DFT results

At the DFT (r2SCAN) level, a Ga atom (neighbours O at 1.79, 1.83, 1.83 and 1.89 Å; nearest metal Ga at 3.08 Å; 3.79 Å from the defect) at interstitial H (charge +1; as a hydroxyl; nearest metals Ga at 2.4 Å, Zn at 2.5 Å, In at 2.7 Å, Ga at 2.8 Å and In at 3.1 Å) in amorphous form of InGaZnO₄ (remark: such values missed their lab check; a learned potential made the glass; the sign means little, as η is near 1) shows a quadrupole coupling C_Q of ⁷¹Ga of -20.8 MHz and a field-gradient asymmetry η of 0.93.
According to LAK on r2SCAN geometries, a Ga atom (neighbours O at 1.81, 1.83 and 1.91 Å; H at 1.59 Å; nearest metal Zn at 2.87 Å; 1.59 Å from the defect) at an O vacancy holding one H (charge +1; as H on metal; the missing O was bonded to 2 Ga and 1 Zn; nearest metals Ga at 1.7 Å, Zn at 1.8 Å, Ga at 3.0 Å, Zn at 3.5 Å and Zn at 3.5 Å) in amorphous ternary oxide containing gallium and zinc in a mole ratio of 1 to 5 (remark: such values missed their lab check; a learned potential made the glass; includes a lasting rearrangement of the glass) has a quadrupole coupling C_Q of ⁷¹Ga of 19.2 MHz and a field-gradient asymmetry η of 0.29.
According to HSE06 on r2SCAN geometries, a Ga atom (bonded to 4 O; 2.54 Å from the defect) at an O vacancy holding one H (charge -1; as H on metal; the missing O was bonded to 1 In and 2 Ga; nearest metals In at 1.5 Å, Ga at 1.7 Å, Ga at 2.7 Å, Ga at 3.5 Å and In at 3.7 Å) in amorphous ternary oxide containing indium and gallium in a mole ratio of 1 to 1 (remark: such values missed their lab check; a learned potential made the glass; metals trap two of the electrons, and in HSE06 such forms are almost never as stable as charge +1) has a quadrupole coupling C_Q of ⁷¹Ga of 23.0 MHz.
According to LAK on r2SCAN geometries, a Ga atom (bonded to 4 O at 1.80 to 1.88 Å) in a-InGaZnO (In:Ga:Zn = 2:3:1) (defect-free, quenched sample 1) (remark: such values missed their lab check; a learned potential made the glass) has a quadrupole coupling C_Q of ⁷¹Ga of 18.9 MHz.
At the LAK on r2SCAN geometries level, a Ga atom (bonded to 4 O at 1.79 to 1.88 Å) in amorphous form of Ga₂O₃ (defect-free, quenched sample 2) (remark: such values missed their lab check; a learned potential made the glass) shows a quadrupole coupling C_Q of ⁷¹Ga of 37.1 MHz.
According to DFT (r2SCAN), a Ga atom (bonded to 4 O; 3.18 Å from the defect) at interstitial H (charge -1; as a hydroxyl; nearest metals In at 2.6 Å, In at 2.7 Å, In at 2.9 Å, In at 2.9 Å and Ga at 3.2 Å) in a-InGaZnO (In:Ga:Zn = 3:2:1) (remark: such values missed their lab check; a learned potential made the glass; it may ionize in a larger cell; metals trap two of the electrons, and in HSE06 such forms are almost never as stable as charge +1) has a quadrupole coupling C_Q of ⁷¹Ga of 20.5 MHz and a field-gradient asymmetry η of 0.74.
At the HSE06 on r2SCAN geometries level, a Ga atom (bonded to 4 O; 3.91 Å from the defect) at interstitial H (charge -1; as H on metal; nearest metals Ga at 1.6 Å, Ga at 2.1 Å, Ga at 2.9 Å, Zn at 3.1 Å and Zn at 3.2 Å) in amorphous ternary oxide containing gallium and zinc in a mole ratio of 2 to 1 (remark: such values missed their lab check; a learned potential made the glass; usually not the lowest form at this charge; includes a lasting rearrangement of the glass; the sign means little, as η is near 1) shows a quadrupole coupling C_Q of ⁷¹Ga of 9.5 MHz.
According to DFT (r2SCAN), a Ga atom (neighbours O at 1.89, 1.98, 2.06 and 2.18 Å; H at 1.65 Å; nearest metal Zn at 2.81 Å; 1.65 Å from the defect) at interstitial H (charge -1; as H on metal; nearest metals Ga at 1.6 Å, Zn at 2.0 Å, Ga at 2.6 Å, Ga at 2.9 Å and Ga at 3.0 Å) in amorphous In-Ga-Zn oxide (In:Ga:Zn = 1:3:2) (remark: such values missed their lab check; a learned potential made the glass; usually not the lowest form at this charge) has a quadrupole coupling C_Q of ⁷¹Ga of 25.2 MHz and a field-gradient asymmetry η of 0.49.
According to r2SCAN with semicore states, a Ga atom (bonded to 4 O at 1.84 to 1.87 Å) (the lower in coupling of 2 such) in a-InGaZnO (In:Ga:Zn = 2:2:1) (defect-free, quenched sample 8) (remark: such values missed their lab check; a learned potential made the glass) has a quadrupole coupling C_Q of ⁷¹Ga of 7.3 MHz.
According to DFT (r2SCAN), a Ga atom (bonded to 4 O; 2.44 Å from the defect) at interstitial H (charge -1; as a hydroxyl; nearest metals Ga at 2.4 Å, In at 2.4 Å, Ga at 2.4 Å, In at 2.7 Å and Ga at 2.7 Å) in amorphous ternary oxide containing indium and gallium in a mole ratio of 2 to 1 (remark: such values missed their lab check; a learned potential made the glass; the structure isn't a minimum in HSE06; metals trap two of the electrons, and in HSE06 such forms are almost never as stable as charge +1) has a quadrupole coupling C_Q of ⁷¹Ga of 29.2 MHz and a field-gradient asymmetry η of 0.64.
According to LAK on r2SCAN geometries, a Ga atom (bonded to 5 O at 1.83 to 2.12 Å) in amorphous ternary oxide containing indium and gallium in a mole ratio of 1 to 2 (defect-free, quenched sample 1) (remark: such values missed their lab check; a learned potential made the glass) has a quadrupole coupling C_Q of ⁷¹Ga of -11.8 MHz.
According to LAK on r2SCAN geometries, a Ga atom (bonded to 4 O; 3.29 Å from the defect) at an O vacancy holding one H (charge -1; as H on metal; the missing O was bonded to 1 Ga and 2 Zn; nearest metals Zn at 1.6 Å, Zn at 1.9 Å, Ga at 2.0 Å, Zn at 2.9 Å and Ga at 3.3 Å) in a-InGaZnO (In:Ga:Zn = 1:1:2) (remark: such values missed their lab check; a learned potential made the glass; it may ionize in a larger cell; metals trap two of the electrons, and in HSE06 such forms are almost never as stable as charge +1) has a quadrupole coupling C_Q of ⁷¹Ga of 12.8 MHz.
According to LAK on r2SCAN geometries, a Ga atom (bonded to 4 O; 3.70 Å from the defect) at an O vacancy (charge +2; the missing O was bonded to 1 In, 1 Ga and 2 Zn; nearest metals Zn at 1.7 Å, Zn at 2.1 Å, Ga at 2.3 Å, In at 2.7 Å and Zn at 3.1 Å) in a-InGaZnO (In:Ga:Zn = 1:1:4) (remark: such values missed their lab check; a learned potential made the glass) has a quadrupole coupling C_Q of ⁷¹Ga of 16.8 MHz.
At the DFT (r2SCAN) level, a Ga atom (bonded to 4 O; 3.52 Å from the defect) at interstitial H (charge +1; as a hydroxyl; nearest metals Ga at 2.3 Å, Ga at 2.4 Å, Zn at 2.4 Å, Ga at 2.7 Å and Ga at 2.8 Å) in amorphous ternary oxide containing gallium and zinc in a mole ratio of 5 to 1 (remark: such values missed their lab check; a learned potential made the glass) shows a quadrupole coupling C_Q of ⁷¹Ga of 14.9 MHz and a field-gradient asymmetry η of 0.55.
According to HSE06 on r2SCAN geometries, a Ga atom (bonded to 4 O; to 5 O without the defect; 2.12 Å from the defect) at an O vacancy (charge +2; the missing O was bonded to 3 Ga; nearest metals Ga at 2.0 Å, Ga at 2.1 Å, Ga at 2.2 Å, Zn at 2.7 Å and Zn at 3.1 Å) in a-InGaZnO (In:Ga:Zn = 1:2:1) (remark: such values missed their lab check; a learned potential made the glass; the sign means little, as η is near 1) has a quadrupole coupling C_Q of ⁷¹Ga of 19.3 MHz.
According to LAK on r2SCAN geometries, a Ga atom (bonded to 4 O; 3.35 Å from the defect) at interstitial H (charge -1; as H on metal; nearest metals Ga at 1.5 Å, Ga at 2.8 Å, Ga at 3.1 Å, Ga at 3.3 Å and In at 3.4 Å) in amorphous In-Ga oxide (In:Ga = 1:5) (remark: such values missed their lab check; a learned potential made the glass; usually not the lowest form at this charge) has a quadrupole coupling C_Q of ⁷¹Ga of -18.2 MHz.
At the LAK on r2SCAN geometries level, a Ga atom (bonded to 4 O; 3.35 Å from the defect) at interstitial H (charge +1; as a hydroxyl; nearest metals Ga at 2.5 Å, Zn at 2.5 Å, In at 3.0 Å, Ga at 3.4 Å and In at 3.4 Å) in a-InGaZnO (In:Ga:Zn = 1:4:1) (remark: such values missed their lab check; a learned potential made the glass) shows a quadrupole coupling C_Q of ⁷¹Ga of 19.6 MHz.